r2SCAN ΔSCF on r2SCAN+rVV10 geometries gives an S atom (bonded to O and Cl, and to O of the surface; accepting an H bond from O) of intact adsorbed SOCl2 on hydroxylated monoclinic HfO2(-111), with 2.3 terminal OH and 2.3 bridging OH per nm² (coverage 0.76 per nm²) (remark: not checked against measurements; partly dissociated, with a bond stretched by over 18%; at best metastable, as a reacted form is lower; less sure, as electrons probably drifted into a level that the hole pulls down) an EB(S 2p3/2) − EB(S 2p3/2 of gaseous SOCl2, site bonded to O and 2 Cl) of -2.43 eV and a sulfur 2p3/2 shift, final-state (screening) part, relative to S bonded to O and 2 Cl in gaseous SOCl2 of -1.65 eV.
r2SCAN ΔSCF on r2SCAN+rVV10 geometries gives an S atom (bonded to 2 C, and to Ta of the surface) of intact adsorbed thiophene on bare cubic TaN(100), distorted (coverage 0.65 per nm²) (remark: not checked against measurements; the thin slab distorts; the surface is metastable, as it has a lower form; the slab is probably too thin, so it may be 0.4 eV off) a core-level S 2p3/2 binding-energy shift (relative to S bonded to 2 C in gaseous thiophene, after adding the adsorbate-free surface's work function) of -3.16 eV, an initial-state part of the S 2p3/2 shift (relative to S bonded to 2 C in gaseous thiophene, after adding the adsorbate-free surface's work function) of -0.27 eV and a final-state (screening) part of the S 2p3/2 shift (relative to S bonded to 2 C in gaseous thiophene, after adding the adsorbate-free surface's work function) of -2.89 eV.
PBEsol ΔSCF on r2SCAN+rVV10 geometries predicts that an S atom (in HNiS; bonded to H and Ni; accepting an H bond from O) of the adsorbed product of the step O-Ni(C5H5)* + H2S → O-Ni(SH)* + CpH (earlier: NiCp2 binds at O-H and loses Cp as CpH) on α-cristobalite SiO2(101) with 4.9 single silanols per nm² (coverage 0.61 per nm²) (remark: not checked against measurements; the product may have lower forms) has a S 2p3/2 core-level shift with respect to S bound to 2 H atoms in gaseous H2S of -1.62 eV.